Simulation summary

| formula | symmetry | system | method | remark | migration barrier (in all three dimensions) [eV] | top of the highest hop in which the guest moves (above the lowest guest-vacancy pair) [eV] |
|---|---|---|---|---|---|---|
| Ru-Al compound RuAl | Pm-3m, no. 221 | vacancy-assisted La migration, on Al's site, paired with a vacancy of Al | PBEsol on r2SCAN geometries | not checked against measurements; a structure wasn't relaxed in its final electronic state; an upper bound; activation energies built on it missed their lab check | 3.75 | 1.84 |